{"compound": "CrSi2", "space_group": "P6_222", "system": "C40 structure, in shear on (11-21) along [1-100], other stresses relaxed", "method": "r²SCAN", "relative volume change at 1.4% shear strain [%]": 0.0, "relative volume change at 3.5% shear strain [%]": 0.1, "relative volume change at 7% shear strain [%]": 0.4, "relative volume change at 10.5% shear strain [%]": 1.0, "relative volume change at 14% shear strain [%]": 1.7, "relative volume change at 17.5% shear strain [%]": 2.7}
{"compound": "NbN", "space_group": "Fm-3m", "system": "in compression along [110], other stresses relaxed", "method": "r²SCAN", "remark": "in r2SCAN the structure is unstable, or nearly so, even before it's strained", "ΔV/V0 at a compressive strain of 7% [%]": -1.2, "ΔV/V0 at a compressive strain of 8% [%]": -1.0}
{"compound": "V2AlC", "space_group": "P6_3/mmc", "system": "MAX-phase structure, in shear on (10-10) along [-12-10], other stresses relaxed", "method": "r²SCAN", "relative volume change at 1.4% shear strain [%]": 0.0, "relative volume change at 3.5% shear strain [%]": 0.0, "relative volume change at 7% shear strain [%]": 0.1, "relative volume change at 10.5% shear strain [%]": 0.2, "relative volume change at 14% shear strain [%]": 0.4, "relative volume change at 17.5% shear strain [%]": 0.7}
{"compound": "TiN", "space_group": "Fm-3m", "system": "ordered alloy formed by replacing 1 out of every 8 N atoms with S, neutral Ti8N7S cell of symmetry Fm-3m, in tension along [100], other stresses relaxed", "method": "r²SCAN", "relative change in volume ΔV/V0 under 15% tensile strain [%]": 10.0, "relative change in volume ΔV/V0 under 17.5% tensile strain [%]": 11.8, "relative change in volume ΔV/V0 under 20% tensile strain [%]": 13.5}
{"compound": "NbAl3", "space_group": "I4/mmm", "system": "D022 structure, in compression along [001], other stresses relaxed", "method": "r²SCAN", "ΔV/V0 at a compressive strain of 0.8% [%]": -0.6, "ΔV/V0 at a compressive strain of 2% [%]": -1.4, "ΔV/V0 at a compressive strain of 4% [%]": -2.7, "ΔV/V0 at a compressive strain of 6% [%]": -3.9, "ΔV/V0 at a compressive strain of 8% [%]": -5.0, "ΔV/V0 at a compressive strain of 10% [%]": -5.9}
{"compound": "Co", "space_group": "P6_3/mmc", "system": "in uniaxial strain normal to (11-20), lateral lattice held", "method": "GGA-PBEsol", "remark": "past the first instability in PBEsol", "relative change in volume ΔV/V0 under 60% tensile strain [%]": 60.0}
{"compound": "Os", "space_group": "P6_3/mmc", "system": "in shear on (0001) along [2-1-10], other stresses relaxed", "method": "r²SCAN", "remark": "past the first instability in r2SCAN", "relative volume change at 10.5% shear strain [%]": 0.7, "relative volume change at 12.2% shear strain [%]": 0.9, "relative volume change at 14% shear strain [%]": 1.1, "relative volume change at 15.6% shear strain [%]": 1.3, "relative volume change at 17.5% shear strain [%]": 1.6, "relative volume change at 21% shear strain [%]": 2.1}
{"compound": "CaO", "space_group": "Fm-3m", "system": "in shear on (111) along [11-2], other stresses relaxed", "method": "r²SCAN", "relative volume change at 1.4% shear strain [%]": 0.0, "relative volume change at 3.5% shear strain [%]": 0.1, "relative volume change at 7% shear strain [%]": 0.5, "relative volume change at 10.5% shear strain [%]": 1.1, "relative volume change at 14% shear strain [%]": 2.0, "relative volume change at 17.5% shear strain [%]": 3.1}
{"compound": "ScN", "space_group": "Fm-3m", "system": "in shear on (111) along [11-2], other stresses relaxed", "method": "r²SCAN", "relative volume change at 1.4% shear strain [%]": 0.0, "relative volume change at 3.5% shear strain [%]": 0.1, "relative volume change at 7% shear strain [%]": 0.6}
{"compound": "CoAl", "space_group": "Pm-3m", "system": "in uniaxial strain normal to (111), lateral lattice held", "method": "r²SCAN", "remark": "run without spin, though a magnetic state lies lower at the highest stress", "relative change in volume ΔV/V0 under 1.2% tensile strain [%]": 1.2, "relative change in volume ΔV/V0 under 3% tensile strain [%]": 3.0, "relative change in volume ΔV/V0 under 6% tensile strain [%]": 6.0, "relative change in volume ΔV/V0 under 9% tensile strain [%]": 9.0, "relative change in volume ΔV/V0 under 12% tensile strain [%]": 12.0, "relative change in volume ΔV/V0 under 15% tensile strain [%]": 15.0}
{"compound": "GeTe", "space_group": "R3m", "system": "polar rhombohedral structure, in tension along [2-1-10], other stresses relaxed", "method": "r²SCAN", "remark": "past the first instability in r2SCAN", "relative change in volume ΔV/V0 under 20% tensile strain [%]": 10.8, "relative change in volume ΔV/V0 under 22.5% tensile strain [%]": 11.8, "relative change in volume ΔV/V0 under 25% tensile strain [%]": 13.1, "relative change in volume ΔV/V0 under 27.5% tensile strain [%]": 13.4}
{"compound": "Cu3Sn", "space_group": "Pmmn", "system": "D0a structure, axes b < c < a, in shear on (010) along [001], other stresses relaxed", "method": "r²SCAN", "relative volume change at 1.4% shear strain [%]": 0.0, "relative volume change at 3.5% shear strain [%]": 0.0, "relative volume change at 7% shear strain [%]": 0.1, "relative volume change at 8.8% shear strain [%]": 0.2, "relative volume change at 10.5% shear strain [%]": 0.3, "relative volume change at 12.2% shear strain [%]": 0.4}
{"compound": "BaF2", "space_group": "Fm-3m", "system": "fluorite-type structure, in tension along [100], other stresses relaxed", "method": "r²SCAN", "relative change in volume ΔV/V0 under 15% tensile strain [%]": 5.5}
{"compound": "ZnTe", "space_group": "F-43m", "system": "in tension along [100], other stresses relaxed", "method": "r²SCAN", "remark": "past the first instability in r2SCAN", "relative change in volume ΔV/V0 under 45% tensile strain [%]": 21.7, "relative change in volume ΔV/V0 under 47.5% tensile strain [%]": 20.8}
{"compound": "CdSe", "space_group": "F-43m", "system": "in shear on (111) along [1-10], other stresses relaxed", "method": "r²SCAN", "relative volume change at 21% shear strain [%]": -2.2, "relative volume change at 24.5% shear strain [%]": -3.0, "relative volume change at 28% shear strain [%]": -4.1, "relative volume change at 31.5% shear strain [%]": -5.2, "relative volume change at 35% shear strain [%]": -6.4, "relative volume change at 36.8% shear strain [%]": -7.0}
{"compound": "Pd2Al3", "space_group": "P-3m1", "system": "D513 structure, in shear on (0001) along [-12-10], other stresses relaxed", "method": "r²SCAN", "remark": "the indices depend on the axes' setting, which may be turned 180° about c from the usual one", "relative volume change at 18.4% shear strain [%]": 0.7, "relative volume change at 18.8% shear strain [%]": 0.7, "relative volume change at 19.2% shear strain [%]": 0.6, "relative volume change at 21% shear strain [%]": -1.9}
{"compound": "TaSi2", "space_group": "P6222", "system": "C40 structure, in tension along [10-10], other stresses relaxed", "method": "r²SCAN", "relative change in volume ΔV/V0 under 15% tensile strain [%]": 9.8, "relative change in volume ΔV/V0 under 17.5% tensile strain [%]": 11.4}
{"compound": "ZrSi2", "space_group": "Cmcm", "system": "C49 structure, axes c < a < b, in tension along [001], other stresses relaxed", "method": "r²SCAN", "remark": "past the first instability in r2SCAN", "relative change in volume ΔV/V0 under 25% tensile strain [%]": 13.2, "relative change in volume ΔV/V0 under 27.5% tensile strain [%]": 13.7}
{"compound": "Si", "space_group": "Fd-3m", "system": "ordered alloy formed by replacing 1 out of every 16 Si atoms with Se, neutral Si15Se cell of symmetry R3m, in shear on (111) along [11-2], other stresses relaxed", "method": "r²SCAN", "remark": "the structure may change to another form before the highest stress; the cell distorts with no load, and only one orientation of that was followed; a metastable form, as the cell has a lower one with no load", "relative volume change at 12.2% shear strain [%]": -0.3, "relative volume change at 15.8% shear strain [%]": -0.6, "relative volume change at 19.2% shear strain [%]": -1.1, "relative volume change at 22.8% shear strain [%]": -1.7, "relative volume change at 26.2% shear strain [%]": -2.4, "relative volume change at 29.8% shear strain [%]": -3.1}
{"compound": "MgF2", "space_group": "P4_2/mnm", "system": "rutile-type structure, in tension along [001], other stresses relaxed", "method": "r²SCAN", "remark": "past the first instability in r2SCAN", "relative change in volume ΔV/V0 under 20% tensile strain [%]": 9.6, "relative change in volume ΔV/V0 under 22.5% tensile strain [%]": 11.1, "relative change in volume ΔV/V0 under 25% tensile strain [%]": 12.5, "relative change in volume ΔV/V0 under 27.5% tensile strain [%]": 14.0, "relative change in volume ΔV/V0 under 30% tensile strain [%]": 15.5, "relative change in volume ΔV/V0 under 32.5% tensile strain [%]": 17.3}
{"compound": "RuSi", "space_group": "Pm-3m", "system": "in shear on (123) along [11-1], other stresses relaxed", "method": "r²SCAN", "remark": "past the first instability in r2SCAN", "relative volume change at 14% shear strain [%]": 1.8, "relative volume change at 17.5% shear strain [%]": 2.7, "relative volume change at 21% shear strain [%]": 3.7, "relative volume change at 24.5% shear strain [%]": 4.8, "relative volume change at 28% shear strain [%]": 5.8}
{"compound": "ZnO", "space_group": "P63mc", "system": "wurtzite structure, under a constant hydrostatic tension of 2 GPa, in shear on (0001) along [1-100], other stresses relaxed, stress and strain counted from the hydrostatic state", "method": "r²SCAN", "relative volume change at 36.8% shear strain [%]": -6.4, "relative volume change at 38.5% shear strain [%]": -7.0}
{"compound": "InP", "space_group": "F-43m", "system": "ordered alloy with Mn on 1 of 8 In sites, neutral In7MnP8 cell of symmetry F-43m, in tension along [111], other stresses relaxed", "method": "r²SCAN", "relative change in volume ΔV/V0 under 15% tensile strain [%]": 9.0, "relative change in volume ΔV/V0 under 17.5% tensile strain [%]": 11.2, "relative change in volume ΔV/V0 under 20% tensile strain [%]": 13.7, "relative change in volume ΔV/V0 under 22.5% tensile strain [%]": 16.8}
{"compound": "Cu", "space_group": "Fm-3m", "system": "ordered alloy with Cr on 1 of 16 Cu sites, neutral Cu15Cr cell of symmetry Im-3m, in tension along [110], other stresses relaxed", "method": "r²SCAN", "relative change in volume ΔV/V0 under 8.8% tensile strain [%]": 1.6, "relative change in volume ΔV/V0 under 10% tensile strain [%]": 1.5}